## VAl4O7 (Cmcm), neutral V vacancy, 48-atom cell, from the pure elements
HSE results
remark: doubtful: it includes the strain energy of another functional's geometry
formation energy: 4.7 eV

## ThP2S6 (P42/m), neutral P vacancy, 36-atom cell, from the pure elements
SOGGA results
remark: doubtful: it includes the strain energy of another functional's geometry
formation energy: 3.3 eV

## Mn2Au3Al intermetallic (P4mm, tetragonal), neutral Au-site vacancy (VAu) (next to 5 Au and 5 Mn), 24-atom cell, from the pure elements
GGA-PBEsol results
formation energy: 1.4 eV

## strontium manganese nitride (Sr3MnN3) (Cmcm, orthorhombic), neutral N self-interstitial (N_{i}), 28-atom cell, from the pure elements
GGA-PBEsol results
formation energy: 0.1 eV

## Ca2Ag4Al5 (Fmmm), neutral Ca vacancy, 33-atom cell, from the pure elements
HSE results
remark: doubtful: it includes the strain energy of another functional's geometry
formation energy: 2.7 eV

## potassium sodium indium antimonide (K2NaInSb2) (Cmce, orthorhombic), neutral Sb-site vacancy (VSb) (9-fold site), 24-atom cell, from the pure elements
r2SCAN+D3(BJ) results
remark: doubtful: it includes the strain energy of another functional's geometry
formation energy: 2.3 eV

## TaCu3 intermetallic (P4/mmm, tetragonal), neutral Cu-site vacancy (VCu) (8-fold site), 32-atom cell, Cu-rich
GGA-PBEsol results
formation energy: 1.1 eV

## Sr2PdGa3 (P-6m2), neutral Ga-on-Pd antisite, 24-atom cell, from the pure elements
r²SCAN results
formation energy: 0.3 eV

## Cd5S3Te2 (Cm), neutral S-on-Cd antisite (site 4 of 5), 30-atom cell, from the pure elements
PET-MAD-S 1.6 (machine-learned potential) results
formation energy: 2.6 eV

## LaScGa6 intermetallic (P4/mmm, tetragonal), neutral Sc-site vacancy (VSc), 32-atom cell, from the pure elements
PET-OMat-S (machine-learned potential) results
formation energy: 2.3 eV

## LiHAlPO5 (P-1), neutral Al vacancy (site 2 of 2), 36-atom cell, from the pure elements
r2SCAN+rVV10 results
formation energy: 14.2 eV

## PdNi3N (Cm), neutral Ni vacancy (site 2 of 4), 30-atom cell, from the pure elements
PET-OMat-S (machine-learned potential) results
formation energy: 1.2 eV

## silver gold sulfide (Ag3AuS2) (C2/c, monoclinic), neutral O interstitial defect (O_{i}), 24-atom cell, from the pure elements
GGA-PBEsol results
formation energy: -0.1 eV

## Ag3MnP2O8 (P-1, triclinic), neutral O-site vacancy (VO) (site 4 of 4), 42-atom cell, from the pure elements
r2SCAN+rVV10 results
remark: doubtful: it includes the strain energy of another functional's geometry
formation energy: 4.0 eV

## TiWCoPt intermetallic (Pmmm, orthorhombic), neutral Co-site vacancy (VCo), 32-atom cell, from the pure elements
GGA-PBEsol results
formation energy: 2.5 eV

## Y2Pt3ZnGa4 intermetallic (P-4m2, tetragonal), neutral Y-site vacancy (VY), 30-atom cell, from the pure elements
BEEF-vdW results
remark: doubtful: it includes the strain energy of another functional's geometry
formation energy: 3.5 eV

## MgY2Sn9 intermetallic (P4/mmm, tetragonal), neutral Y-site vacancy (VY), 24-atom cell, from the pure elements
HSE results
remark: doubtful: it includes the strain energy of another functional's geometry
formation energy: 2.2 eV

## Cd4S3Se (Pm, monoclinic), neutral Cd-site vacancy (VCd) (site 4 of 4), 32-atom cell, from the pure elements
LDA results
formation energy: 3.8 eV

## Mg6VCrO8 (P4/mmm), neutral Mg vacancy (site 1 of 3), 32-atom cell, from the pure elements
r²SCAN results
remark: doubtful
formation energy: 1.3 eV

## Ca2Cu4Zn3Al intermetallic (P-4m2, tetragonal), neutral Al on the Cu site (AlCu) (site 3 of 3), 30-atom cell, from the pure elements
r²SCAN results
formation energy: 0.1 eV

## La3Y3ScSe8 (R-3m), neutral La vacancy, 30-atom cell, from the pure elements
BEEF-vdW results
remark: doubtful: it includes the strain energy of another functional's geometry
formation energy: 1.4 eV

## La2ZnIn intermetallic (P4/mmm, tetragonal), neutral In on the Zn site (InZn), 32-atom cell, from the pure elements
vdW-DF3-opt1 results
remark: doubtful: it includes the strain energy of another functional's geometry
formation energy: -0.5 eV

## In7P2As2Sb3 (I-4m2, tetragonal), neutral As self-interstitial (As_{i}), 28-atom cell, from the pure elements
HSE results
remark: doubtful: it includes the strain energy of another functional's geometry
formation energy: 2.5 eV

## TaSn2S3Se3 (P3m1), neutral S-on-Se antisite (site 1 of 3), 36-atom cell, from the pure elements
PET-OMat-S (machine-learned potential) results
remark: doubtful: it includes the strain energy of another functional's geometry
formation energy: -0.3 eV